Simulation summary

| Crystal | Space group | Case | Theory | Energy of formation [eV/atom] | lab value |
|---|---|---|---|---|---|
| URuGa | P-62m | - | PBEsol | -0.26 | - |
| Ta2O3(TeO3)2 | P21/c | - | HSE06 | -2.04 | - |
| Pr2WC2 | No. 136 | - | r2SCAN | -0.25 | - |
| L12 Pd3Sn | - | - | r2SCAN | -0.50 | - |
| GdNi2Al3 | P6/mmm | - | r2SCAN | -0.66 | - |
| MnNi15Zn4 | P4/mmm | - | r2SCAN | -0.12 | - |
| MgCdGa | No. 62 | - | r2SCAN+rVV10 | -0.07 | - |
| Zn15Ge17As8P24 | No. 1 | no spin | r2SCANh | -0.24 | - |
| Ba3Si6O12N2 | No. 147 | - | HSE06 | -2.80 | - |
| TaPt6Zn | No. 123 | - | r2SCAN | -0.65 | - |
| Sb2S3 | Pnma | - | HSE06+D3 | -0.30 | formation enthalpy -151.4 kJ/mol (stibnite, 298.15 K) |
| Y5Ga2Sb | No. 140 | - | r2SCAN | -0.77 | - |
| MnGeO4 | No. 109 | - | r2SCAN+U | -1.88 | - |
| BaTi4O9 | Pmmn | - | HSE06 | -3.23 | - |
| MgZr3N | Cmcm | - | r2SCAN | -0.80 | - |
| B2 PdAl | - | - | r2SCAN | -0.89 | PdAl (phase not stated): formation enthalpy -180 kJ/mol |